Calculated properties

1. amorphous In-Ga-O with In:Ga = 1:5, O atom (bonded to 3 Ga; 2.93 Å from the defect) at an O vacancy holding one H (charge +1; as H on metal; the missing O was bonded to 3 Ga; nearest metals Ga at 1.9 Å, Ga at 2.2 Å, Ga at 2.5 Å, Ga at 3.4 Å and Ga at 3.4 Å): r²SCAN (remark: not checked against measurements; a learned potential made the glass; includes a lasting rearrangement of the glass; without the cell's charged background, about 0.2 eV higher per unit of positive charge; with the core hole its sign may differ) O 1s binding energy shift in the initial-state approximation, relative to the O mean in the pristine film -0.67 eV, initial-state oxygen 1s core-electron binding energy minus that of the same atom without the defect 0.08 eV
2. amorphous In-Ga-Zn oxide (In:Ga:Zn = 1:2:1), O atom (bonded to 2 In and 1 Ga; 3.37 Å from the defect) at an O vacancy with one H 3.9 Å away (charge -1; as H on metal; the missing O was bonded to 2 Ga and 1 Zn; the metals nearest to the vacant site are Ga at 1.3 Å, Ga at 2.1 Å, In at 2.1 Å, Ga at 3.3 Å and Ga at 3.4 Å): r²SCAN (remark: not checked against measurements; a learned potential made the glass; metals trap two of the electrons, and in HSE06 such forms are almost never as stable as charge +1; without the cell's charged background, about 0.2 eV higher per unit of positive charge; with the core hole its sign may differ) O 1s binding energy shift in the initial-state approximation, relative to the O mean in the pristine film -0.76 eV, initial-state oxygen 1s core-electron binding energy minus that of the same atom without the defect -0.01 eV
3. amorphous Ga-Zn oxide (Ga:Zn = 5:1), O atom (bonded to 2 Ga and 1 Zn; 2.79 Å from the defect) at an O vacancy holding one H (charge +1; as H on metal; the missing O was bonded to 3 Ga; nearest metals Ga at 1.6 Å, Ga at 1.9 Å, Ga at 3.0 Å, Ga at 3.2 Å and Ga at 3.6 Å): r²SCAN (remark: not checked against measurements; a learned potential made the glass; includes a lasting rearrangement of the glass; without the cell's charged background, about 0.2 eV higher per unit of positive charge; with the core hole its sign may differ) O 1s binding energy shift in the initial-state approximation, relative to the O mean in the pristine film -0.07 eV, initial-state oxygen 1s core-electron binding energy minus that of the same atom without the defect 0.33 eV
4. amorphous Ga-Zn-O with Ga:Zn = 2:1, O atom (bonded to 2 Ga and 1 Zn; 2.88 Å from the defect) at interstitial H (charge -1; as a hydroxyl; nearest metals Ga at 2.5 Å, Ga at 2.7 Å, Ga at 3.1 Å, Ga at 3.3 Å and Ga at 3.3 Å): r²SCAN (remark: not checked against measurements; a learned potential made the glass; metals trap two of the electrons; includes a lasting rearrangement of the glass; without the cell's charged background, about 0.2 eV higher per unit of positive charge; with the core hole its sign may differ) O 1s binding energy shift in the initial-state approximation, relative to the O mean in the pristine film -0.33 eV, initial-state oxygen 1s core-electron binding energy minus that of the same atom without the defect 0.00 eV
5. amorphous Ga-Zn-O with Ga:Zn = 1:5, O atom (bonded to 4 Zn; 3.21 Å from the defect) at an O vacancy holding one H (charge -1; as H on metal; the missing O was bonded to 1 Ga and 2 Zn; nearest metals Ga at 1.5 Å, Zn at 1.5 Å, Zn at 1.9 Å, Zn at 3.1 Å and Zn at 3.2 Å): r²SCAN (remark: not checked against measurements; a learned potential made the glass; it may ionize in a larger cell; metals trap two of the electrons, and in HSE06 such forms are almost never as stable as charge +1; without the cell's charged background, about 0.2 eV higher per unit of positive charge; with the core hole its sign may differ) O 1s binding energy shift in the initial-state approximation, relative to the O mean in the pristine film -0.29 eV, initial-state oxygen 1s core-electron binding energy minus that of the same atom without the defect -0.03 eV
6. amorphous In-Ga-Zn oxide (In:Ga:Zn = 1:3:2), O atom (bonded to 1 In, 1 Ga and 1 Zn; 3.41 Å from the defect) at an O vacancy holding two H (charge +2; as one H on metal and a hydroxyl; the missing O was bonded to 2 Ga and 2 Zn; nearest metals Zn at 1.5 Å, Ga at 1.9 Å, Zn at 2.2 Å, Ga at 2.3 Å and Ga at 3.3 Å): r²SCAN (remark: not checked against measurements; a learned potential made the glass; without the cell's charged background, about 0.2 eV higher per unit of positive charge; with the core hole its sign may differ) O 1s binding energy shift in the initial-state approximation, relative to the O mean in the pristine film 0.12 eV, initial-state oxygen 1s core-electron binding energy minus that of the same atom without the defect 0.19 eV
7. amorphous In-Ga-O with In:Ga = 1:1, O atom (bonded to 1 In and 2 Ga; 3.81 Å from the defect) at an O vacancy (charge +2; the missing O was bonded to 1 In and 2 Ga; nearest metals In at 2.2 Å, Ga at 2.4 Å, Ga at 2.8 Å, In at 2.9 Å and In at 3.4 Å): r²SCAN (remark: not checked against measurements; a learned potential made the glass; includes a lasting rearrangement of the glass; without the cell's charged background, about 0.2 eV higher per unit of positive charge; with the core hole its sign may differ) O 1s binding energy shift in the initial-state approximation, relative to the O mean in the pristine film -0.45 eV, initial-state oxygen 1s core-electron binding energy minus that of the same atom without the defect -0.02 eV
8. amorphous Ga-Zn-O with Ga:Zn = 1:2, O atom (bonded to 1 Ga and 3 Zn; 3.31 Å from the defect) at interstitial H (charge -1; as a hydroxyl; nearest metals Zn at 2.3 Å, Zn at 2.4 Å, Zn at 2.4 Å, Zn at 2.7 Å and Ga at 2.9 Å): r²SCAN (remark: not checked against measurements; a learned potential made the glass; it may ionize in a larger cell; metals trap two of the electrons, and in HSE06 such forms are almost never as stable as charge +1; includes a lasting rearrangement of the glass; without the cell's charged background, about 0.2 eV higher per unit of positive charge; with the core hole its sign may differ) O 1s binding energy shift in the initial-state approximation, relative to the O mean in the pristine film 0.38 eV, initial-state oxygen 1s core-electron binding energy minus that of the same atom without the defect 0.26 eV
9. amorphous In-Zn-O with In:Zn = 2:1, O atom (bonded to 3 In and 1 Zn; 3.17 Å from the defect) at an O vacancy holding one H (charge -1; as H on metal; the missing O was bonded to 2 In and 2 Zn; nearest metals Zn at 2.1 Å, Zn at 2.2 Å, In at 2.5 Å, In at 2.5 Å and In at 3.2 Å): r²SCAN (remark: not checked against measurements; a learned potential made the glass; the structure isn't a minimum in HSE06; it may ionize in a larger cell; metals trap two of the electrons, and in HSE06 such forms are almost never as stable as charge +1; includes a lasting rearrangement of the glass; without the cell's charged background, about 0.2 eV higher per unit of positive charge; with the core hole its sign may differ) O 1s binding energy shift in the initial-state approximation, relative to the O mean in the pristine film 0.26 eV, initial-state oxygen 1s core-electron binding energy minus that of the same atom without the defect -0.08 eV
10. amorphous In-Zn-O with In:Zn = 1:2, O atom (bonded to 1 In and 3 Zn; 3.24 Å from the defect) at interstitial H (charge -1; as a hydroxyl; nearest metals In at 2.5 Å, In at 2.6 Å, In at 2.8 Å, In at 2.9 Å and In at 3.3 Å): r²SCAN (remark: not checked against measurements; a learned potential made the glass; metals trap two of the electrons, and in HSE06 such forms are almost never as stable as charge +1; includes a lasting rearrangement of the glass; without the cell's charged background, about 0.2 eV higher per unit of positive charge; with the core hole its sign may differ) O 1s binding energy shift in the initial-state approximation, relative to the O mean in the pristine film 0.07 eV, initial-state oxygen 1s core-electron binding energy minus that of the same atom without the defect 0.09 eV
11. amorphous In-Ga-O with In:Ga = 1:2, O atom (neighbours Ga at 1.84 Å (which has 4 O), Ga at 1.90 Å (5 O), Ga at 1.98 Å (5 O); 2.42 Å from the defect) at an O vacancy with two H 3.5 and 4.1 Å away (charge 0; as two H on metals; the missing O was bonded to 1 In and 2 Ga; the metals nearest to the vacant site are Ga at 2.0 Å, In at 2.0 Å, Ga at 2.3 Å, In at 3.0 Å and In at 3.5 Å): r²SCAN (remark: not checked against measurements; a learned potential made the glass; with the core hole its sign may differ) O 1s binding energy shift in the initial-state approximation, relative to the O mean in the pristine film -0.53 eV, initial-state oxygen 1s core-electron binding energy minus that of the same atom without the defect -1.29 eV
12. amorphous Ga-Zn-O with Ga:Zn = 1:1, O atom (bonded to 2 Ga and 1 Zn; 3.72 Å from the defect) at an O vacancy with one H 2.4 Å away (charge -1; as H on metal; the missing O was bonded to 1 Ga and 2 Zn; the metals nearest to the vacant site are Ga at 1.4 Å, Zn at 1.6 Å, Zn at 1.7 Å, Ga at 3.3 Å and Ga at 3.4 Å): r²SCAN (remark: not checked against measurements; a learned potential made the glass; metals trap two of the electrons; without the cell's charged background, about 0.2 eV higher per unit of positive charge; with the core hole its sign may differ) O 1s binding energy shift in the initial-state approximation, relative to the O mean in the pristine film 0.25 eV, initial-state oxygen 1s core-electron binding energy minus that of the same atom without the defect 0.00 eV
13. amorphous phase of In-Ga-Zn-O with 10:1:1 cation stoichiometry, O atom (bonded to 3 In and 1 Ga; 2.92 Å from the defect) at an O vacancy with one H 3.1 Å away (charge -1; as H on metal; the missing O was bonded to 4 In; the metals nearest to the vacant site are In at 1.7 Å, In at 1.9 Å, In at 2.2 Å, In at 3.1 Å and In at 3.7 Å): r²SCAN (remark: not checked against measurements; a learned potential made the glass; it may ionize in a larger cell; metals trap two of the electrons, and in HSE06 such forms are almost never as stable as charge +1; without the cell's charged background, about 0.2 eV higher per unit of positive charge; with the core hole its sign may differ) O 1s binding energy shift in the initial-state approximation, relative to the O mean in the pristine film 0.24 eV, initial-state oxygen 1s core-electron binding energy minus that of the same atom without the defect -0.07 eV
14. amorphous In-Ga-O with In:Ga = 2:1, O atom (bonded to 2 In and 2 Ga; 2.58 Å from the defect) at an O vacancy (charge 0; the missing O was bonded to 1 In and 2 Ga; nearest metals Ga at 1.5 Å, In at 2.1 Å, Ga at 2.1 Å, In at 3.0 Å and In at 3.5 Å): r²SCAN (remark: not checked against measurements; a learned potential made the glass; with the core hole its sign may differ) O 1s binding energy shift in the initial-state approximation, relative to the O mean in the pristine film 0.55 eV, initial-state oxygen 1s core-electron binding energy minus that of the same atom without the defect 0.21 eV
15. amorphous phase of In-Ga-Zn-O with 2:1:3 cation stoichiometry, O atom (bonded to 2 In, 1 Ga and 1 Zn; 3.83 Å from the defect) at interstitial H (charge -1; as a hydroxyl; nearest metals Ga at 2.3 Å, In at 2.7 Å, Zn at 2.7 Å, In at 2.9 Å and In at 3.0 Å): r²SCAN (remark: not checked against measurements; a learned potential made the glass; the structure isn't a minimum in HSE06; it may ionize in a larger cell; metals trap two of the electrons, and in HSE06 such forms are almost never as stable as charge +1; without the cell's charged background, about 0.2 eV higher per unit of positive charge; with the core hole its sign may differ) O 1s binding energy shift in the initial-state approximation, relative to the O mean in the pristine film 0.17 eV, initial-state oxygen 1s core-electron binding energy minus that of the same atom without the defect 0.10 eV
16. amorphous In-Zn-O with In:Zn = 1:5, O atom (bonded to 1 In and 3 Zn; 3.51 Å from the defect) at an O vacancy (charge +2; the missing O was bonded to 4 Zn; nearest metals Zn at 2.1 Å, Zn at 2.4 Å, Zn at 2.5 Å, Zn at 3.1 Å and Zn at 3.2 Å): r²SCAN (remark: not checked against measurements; a learned potential made the glass; includes a lasting rearrangement of the glass; without the cell's charged background, about 0.2 eV higher per unit of positive charge; with the core hole its sign may differ) O 1s binding energy shift in the initial-state approximation, relative to the O mean in the pristine film 0.01 eV, initial-state oxygen 1s core-electron binding energy minus that of the same atom without the defect -0.06 eV
17. amorphous phase of In-Ga-Zn-O with 2:3:1 cation stoichiometry, O atom (bonded to 2 In and 2 Zn; 3.28 Å from the defect) at an O vacancy with one H 2.9 Å away (charge -1; as H on metal; the missing O was bonded to 1 In and 2 Ga; the metals nearest to the vacant site are Ga at 1.4 Å, Ga at 1.6 Å, In at 2.2 Å, Ga at 2.8 Å and Ga at 3.5 Å): r²SCAN (remark: not checked against measurements; a learned potential made the glass; metals trap two of the electrons, and in HSE06 such forms are almost never as stable as charge +1; without the cell's charged background, about 0.2 eV higher per unit of positive charge; with the core hole its sign may differ) O 1s binding energy shift in the initial-state approximation, relative to the O mean in the pristine film -0.56 eV, initial-state oxygen 1s core-electron binding energy minus that of the same atom without the defect -0.06 eV
18. amorphous phase of In-Ga-Zn-O with 1:4:1 cation stoichiometry, O atom (bonded to 1 In, 1 Ga and 1 Zn; 3.32 Å from the defect) at an O vacancy holding one H (charge -1; as H on metal; the missing O was bonded to 1 In and 2 Ga; nearest metals In at 1.8 Å, Ga at 1.8 Å, Ga at 2.4 Å, Ga at 3.2 Å and Ga at 3.3 Å): r²SCAN (remark: not checked against measurements; a learned potential made the glass; metals trap two of the electrons, and in HSE06 such forms are almost never as stable as charge +1; without the cell's charged background, about 0.2 eV higher per unit of positive charge; with the core hole its sign may differ) O 1s binding energy shift in the initial-state approximation, relative to the O mean in the pristine film -0.82 eV, initial-state oxygen 1s core-electron binding energy minus that of the same atom without the defect -0.21 eV
19. a-InGaZnO4 obtained at a quenching rate of 270 K ps⁻¹, O atom (bonded to 2 In and 1 Ga; to 2 In, 1 Ga and 1 Zn without the defect; 3.87 Å from the defect) at interstitial H (charge +1; as a hydroxyl; nearest metals Zn at 2.6 Å, In at 2.6 Å, In at 2.7 Å, Zn at 2.9 Å and Ga at 3.2 Å): r²SCAN (remark: not checked against measurements; a learned potential made the glass; includes a lasting rearrangement of the glass; without the cell's charged background, about 0.2 eV higher per unit of positive charge; with the core hole its sign may differ) O 1s binding energy shift in the initial-state approximation, relative to the O mean in the pristine film 0.58 eV, initial-state oxygen 1s core-electron binding energy minus that of the same atom without the defect -0.06 eV
20. amorphous phase of In-Ga-Zn-O with 1:1:4 cation stoichiometry, O atom (bonded to 1 Ga and 2 Zn; 3.09 Å from the defect) at interstitial H (charge -1; as H on metal; nearest metals Zn at 1.6 Å, Zn at 1.7 Å, Ga at 3.0 Å, Ga at 3.1 Å and Zn at 3.6 Å): r²SCAN (remark: not checked against measurements; a learned potential made the glass; usually not the lowest form at this charge; without the cell's charged background, about 0.2 eV higher per unit of positive charge; with the core hole its sign may differ) O 1s binding energy shift in the initial-state approximation, relative to the O mean in the pristine film -0.19 eV, initial-state oxygen 1s core-electron binding energy minus that of the same atom without the defect 0.04 eV
21. Ga2O3 (amorphous), O atom (bonded to 3 Ga; 2.72 Å from the defect) at an O vacancy (charge +2; the missing O was bonded to 2 Ga; nearest metals Ga at 2.5 Å, Ga at 2.9 Å, Ga at 3.2 Å, Ga at 3.4 Å and Ga at 3.6 Å): r²SCAN (remark: not checked against measurements; a learned potential made the glass; includes a lasting rearrangement of the glass; without the cell's charged background, about 0.2 eV higher per unit of positive charge; with the core hole its sign may differ) O 1s binding energy shift in the initial-state approximation, relative to the O mean in the pristine film 0.98 eV, initial-state oxygen 1s core-electron binding energy minus that of the same atom without the defect 0.18 eV
22. amorphous In-Zn oxide (In:Zn = 1:1), O atom (bonded to 1 In and 2 Zn; 3.14 Å from the defect) at an O vacancy with one H 3.6 Å away (charge -1; as H on metal; the missing O was bonded to 1 In and 3 Zn; the metals nearest to the vacant site are In at 2.0 Å, Zn at 2.1 Å, In at 2.4 Å, In at 2.6 Å and Zn at 3.1 Å): r²SCAN (remark: not checked against measurements; a learned potential made the glass; it may ionize in a larger cell; metals trap two of the electrons, and in HSE06 such forms are almost never as stable as charge +1; without the cell's charged background, about 0.2 eV higher per unit of positive charge; with the core hole its sign may differ) O 1s binding energy shift in the initial-state approximation, relative to the O mean in the pristine film 0.23 eV, initial-state oxygen 1s core-electron binding energy minus that of the same atom without the defect 0.26 eV
23. amorphous In-Ga-O with In:Ga = 3:1, O atom (bonded to 4 In; 2.88 Å from the defect) at interstitial H (charge -1; as a hydroxyl; nearest metals In at 2.5 Å, In at 2.5 Å, In at 2.6 Å, In at 2.8 Å and In at 3.2 Å): r²SCAN (remark: not checked against measurements; a learned potential made the glass; metals trap two of the electrons, and in HSE06 such forms are almost never as stable as charge +1; includes a lasting rearrangement of the glass; without the cell's charged background, about 0.2 eV higher per unit of positive charge; with the core hole its sign may differ) O 1s binding energy shift in the initial-state approximation, relative to the O mean in the pristine film 0.00 eV, initial-state oxygen 1s core-electron binding energy minus that of the same atom without the defect -0.04 eV
24. amorphous phase of In-Ga-Zn-O with 2:1:1 cation stoichiometry, O atom (bonded to 1 In, 1 Ga and 2 Zn; 3.30 Å from the defect) at an O vacancy (charge 0; the missing O was bonded to 3 In and 1 Zn; nearest metals Zn at 1.5 Å, In at 2.1 Å, In at 2.1 Å, In at 2.6 Å and In at 3.5 Å): r²SCAN (remark: not checked against measurements; a learned potential made the glass; it may ionize in a larger cell; with the core hole its sign may differ) O 1s binding energy shift in the initial-state approximation, relative to the O mean in the pristine film -0.13 eV, initial-state oxygen 1s core-electron binding energy minus that of the same atom without the defect -0.03 eV
25. amorphous phase of In-Ga-Zn-O with 3:1:1 cation stoichiometry, O atom (bonded to 4 In; 3.28 Å from the defect) at interstitial H (charge -1; as a hydroxyl; nearest metals Zn at 2.4 Å, Zn at 2.7 Å, In at 2.7 Å, In at 2.9 Å and In at 2.9 Å): r²SCAN (remark: not checked against measurements; a learned potential made the glass; metals trap two of the electrons, and in HSE06 such forms are almost never as stable as charge +1; includes a lasting rearrangement of the glass; without the cell's charged background, about 0.2 eV higher per unit of positive charge; with the core hole its sign may differ) O 1s binding energy shift in the initial-state approximation, relative to the O mean in the pristine film 0.53 eV, initial-state oxygen 1s core-electron binding energy minus that of the same atom without the defect 0.37 eV
26. amorphous phase of In-Ga-Zn-O with 3:2:1 cation stoichiometry, O atom (bonded to 1 In and 2 Ga; to 2 In and 2 Ga without the defect; 3.88 Å from the defect) at an O vacancy (charge 0; the missing O was bonded to 1 In and 2 Ga; nearest metals In at 1.7 Å, Ga at 1.8 Å, Ga at 2.6 Å, Ga at 3.1 Å and In at 3.8 Å): r²SCAN (remark: not checked against measurements; a learned potential made the glass; with the core hole its sign may differ) O 1s binding energy shift in the initial-state approximation, relative to the O mean in the pristine film 0.31 eV, initial-state oxygen 1s core-electron binding energy minus that of the same atom without the defect -0.08 eV
27. In2O3 (amorphous), O atom (bonded to 3 In; 3.58 Å from the defect) at an O vacancy (charge 0; the missing O was bonded to 4 In; nearest metals In at 1.8 Å, In at 1.9 Å, In at 2.2 Å, In at 2.9 Å and In at 3.5 Å): r²SCAN (remark: not checked against measurements; a learned potential made the glass; it may ionize in a larger cell; with the core hole its sign may differ) O 1s binding energy shift in the initial-state approximation, relative to the O mean in the pristine film -0.08 eV, initial-state oxygen 1s core-electron binding energy minus that of the same atom without the defect 0.02 eV
28. amorphous phase of In-Ga-Zn-O with 2:1:2 cation stoichiometry, O atom (of a hydroxyl; neighbours Zn at 2.03 Å (which has 4 O), In at 2.15 Å (6 O), In at 2.29 Å (6 O); H at 1.011 Å; 1.01 Å from the defect) at interstitial H (charge +1; as a hydroxyl; nearest metals In at 2.6 Å, Zn at 2.7 Å, In at 2.7 Å, Ga at 2.7 Å and In at 3.0 Å): r²SCAN (remark: not checked against measurements; a learned potential made the glass; without the cell's charged background, about 0.2 eV higher per unit of positive charge; with the core hole its sign may differ) O 1s binding energy shift in the initial-state approximation, relative to the O mean in the pristine film 0.64 eV, initial-state oxygen 1s core-electron binding energy minus that of the same atom without the defect 1.53 eV
29. amorphous phase of In-Ga-Zn-O with 4:1:1 cation stoichiometry, O atom (bonded to 2 In and 1 Zn; 2.88 Å from the defect) at an O vacancy holding two H (charge 0; as two H on metals; the missing O was bonded to 4 In; nearest metals In at 2.1 Å, In at 2.2 Å, In at 2.3 Å, In at 2.4 Å and Ga at 3.2 Å): r²SCAN (remark: not checked against measurements; a learned potential made the glass; with the core hole its sign may differ) O 1s binding energy shift in the initial-state approximation, relative to the O mean in the pristine film -0.23 eV, initial-state oxygen 1s core-electron binding energy minus that of the same atom without the defect 0.09 eV
30. amorphous In-Zn-O with In:Zn = 1:3, O atom (bonded to 4 Zn; 3.66 Å from the defect) at interstitial H (charge +1; as a hydroxyl; nearest metals Zn at 2.4 Å, Zn at 2.4 Å, Zn at 2.6 Å, In at 2.6 Å and In at 2.9 Å): r²SCAN (remark: not checked against measurements; a learned potential made the glass; without the cell's charged background, about 0.2 eV higher per unit of positive charge; with the core hole its sign may differ) O 1s binding energy shift in the initial-state approximation, relative to the O mean in the pristine film 0.65 eV, initial-state oxygen 1s core-electron binding energy minus that of the same atom without the defect 0.08 eV